Calculated properties

According to r²SCAN+rVV10//rev-vdW-DF2, the CH3C(CH)O/Cu(111) adsorption system (remark: the same calculation in rev-vdW-DF2 missed its lab check) has a formation energy taking CH4(g), H2O(g) and H2(g) as reference states of 3.59 eV. At the r²SCAN+rVV10//rev-vdW-DF2 level, the MoBr2/Mo(321) adsorption system (remark: the same calculation in rev-vdW-DF2 missed its lab check; some starts fell apart, so it may be short-lived) shows a formation energy with Mo(s), HBr(g) and H2(g) as reference states of -4.65 eV. At the r2SCAN level, N on O's site in amorphous In-Ga-Zn oxide (In:Ga:Zn = 5:1:3) (at an O site originally bonded to Ga at 1.85 Å, Zn at 1.94 Å, Zn at 1.95 Å, Fermi level at the conduction band minimum, against ½N2 and ½O2) (remark: a learned potential made the glass; not checked against measurements, and a related check on crystals missed; one site in one model) shows an E_f (q = +1) of 4.96 eV and an E_f (q = -1) of 3.79 eV. According to DD-PBE0, chlorine incorporated in place of oxygen in an amorphous Ga-Zn-O network (Ga-to-Zn ratio of 1 to 5) (O site with bonds to Ga (1.80, 1.82 Å) and Zn (1.96 Å) before defect formation, ε_F at the CBM, μ = ½E(Cl2) and ½E(O2)) (remark: a learned potential made the glass; not checked against measurements; one site in one model; the ion has left its site, so it's more like an interstitial near a neutral vacancy; includes a lasting rearrangement of the glass) has an E_f (q = -1) of 2.32 eV. According to HSE06 (relaxed in HSE06), amorphous indium gallium zinc oxide (In:Ga:Zn = 1:3:2 in atomic ratio) with interstitial oxygen (at a site where it rests at charge 0 as a peroxide ion, with O bonded to Ga at 1.87 Å, Zn at 2.07 Å, and O bonded to In at 2.19 Å, In at 2.25 Å, Fermi level at the conduction band minimum, against ½O2) (remark: a learned potential made the glass; not checked against measurements, and a related check on crystals missed; one site in one model) has an E_f (q = 0) of 1.02 eV, an E_f (q = -1) of 0.18 eV and an E_f (q = -2) of -1.61 eV. At the optB88-vdW//rev-vdW-DF2 level, CH2CCH on the Ni/Si-terminated NiSi(010) surface (b < a < c setting) (remark: the same calculation in rev-vdW-DF2 missed its lab check) shows a formation energy with CH4(g) and H2(g) as reference states of 2.54 eV. According to rev-vdW-DF2, Cp adsorbed on Si-terminated hexagonal MoSi2(10-11) (remark: this method missed its lab check) has a formation energy with CH4(g) and H2(g) as reference states of 5.37 eV. According to RPBE//rev-vdW-DF2, CHCC adspecies on the Si-terminated (011) surface of IrSi (cell axes b < a < c) (remark: the same calculation in rev-vdW-DF2 missed its lab check) has a formation energy with CH4(g) and H2(g) as reference states of 6.23 eV. At the rev-vdW-DF2 level, incoming H atom adsorbed on Ir(111) with 13.6 F per nm² already on the surface (A = 1.03 nm²) (remark: this method missed its lab check on clean surfaces) shows a H2(g)-referenced formation energy of -0.45 eV and a ΔΔE_ads vs. clean surface (positive = weaker binding) of 0.05 eV. At the r²SCAN+rVV10//rev-vdW-DF2 level, Co(acac) adsorbed on Co/Si-terminated CoSi(100) (acac: acetylacetonate) (remark: the same calculation in rev-vdW-DF2 missed its lab check; the energy of spin polarization is rev-vdW-DF2's; the slab's lower magnetic state isn't used) shows a formation energy relative to Co(s), CH4(g), H2O(g) and H2(g) of 4.97 eV. According to HISS, fluorine incorporated in place of oxygen in an amorphous Ga-Zn-O network (Ga-to-Zn ratio of 2 to 1) (O site originally coordinated by three Ga at 1.85, 1.90 and 1.90 Å, Fermi level at the CBM, relative to ½F2 and ½O2) (remark: a learned potential made the glass; not checked against measurements; one site in one model) has an E_f (q = +1) of 0.57 eV and an E_f (q = -1) of 0.07 eV. According to r²SCAN+rVV10//rev-vdW-DF2, RuO on B/Ru(0001) at an B precoverage of 23.6 atoms/nm² (A = 1.02 nm²) (remark: the same calculation in rev-vdW-DF2 missed its lab check on clean surfaces; the surface itself rearranges; the layer has a lower arrangement that the search missed; the search may have missed a lower arrangement of the layer) has a formation energy with Ru(s), H2O(g) and H2(g) as reference states of -0.94 eV and a ΔΔE_ads vs. clean surface (positive = weaker binding) of -2.25 eV. At the r²SCAN+rVV10//rev-vdW-DF2 level, cyclic CH(SiCl)CHCHCHCH adsorbed on Si-terminated NbSi2(10-12) (remark: the same calculation in rev-vdW-DF2 missed its lab check) shows a formation energy referenced to gas-phase HCl, SiH4, CH4 and H2 of 4.48 eV. At the r2SCAN level, chlorine incorporated in place of oxygen in an amorphous In-Zn-O network (In-to-Zn ratio of 2 to 1) (O site initially coordinated by four In (2.07, 2.15, 2.23, 2.52 Å), Fermi level at the CBM, chemical potentials from ½Cl2 and ½O2) (remark: a learned potential made the glass; not checked against measurements; one site in one model; in a larger cell the conduction band may take its electrons; the ion has left its site, so it's more like an interstitial near a neutral vacancy; includes a lasting rearrangement of the glass) shows an E_f (q = -1) of 2.89 eV. At the r2SCAN level, missing O atom near the interface of amorphous Al2O3 with amorphous In3GaZn2O8 (d = 5.2 Å from interface 2 into a-In3GaZn2O8, first shell 2 In / 2 Zn, E_F = E_V (a-In3GaZn2O8), μ ref. O2 molecule) (remark: one site in one model; a lower structure may be missing; not checked against measurements) shows an E_f (q = +2) of 0.69 eV. At the HSE06 level, interstitial H near the interface of GeO2 on Ge(001) (1.7 Å into the amorphous GeO2 from interface 1, bonded to 1 O at charge +1, bonded to 1 H at charge -1, Fermi level at the VBM of Ge, against H2 molecules) (remark: one site in one model; not checked against measurements) shows an E_f (q = +1) of -0.05 eV.